LAK predicts that L12 CrNi3 (uniaxial strain ∥ [001]: +2%, transverse dimensions constant) has a calculated bandgap of 0.0 eV.